Calculated properties

An O atom (neighbours Ga at 1.82 Å (which has 4 O), Zn at 2.04 Å (4 O), In at 2.15 Å (5 O); 4.0 Å from the defect) at an O vacancy (charge 0; the missing O was bonded to 2 In and 1 Zn; nearest metals Zn at 1.6 Å, In at 1.9 Å, In at 1.9 Å, Ga at 3.3 Å and Zn at 3.6 Å) in amorphous InGaZnO₄ cooled from the melt at 3 K/ps was studied in r²SCAN (remark: not checked against measurements; a learned potential made the glass; with the core hole its sign may differ), where its initial-state O 1s binding-energy shift (relative to its element's mean in the defect-free film) equals -0.15 eV and its initial-state O 1s binding-energy shift (relative to the same atom without the defect) equals -0.15 eV.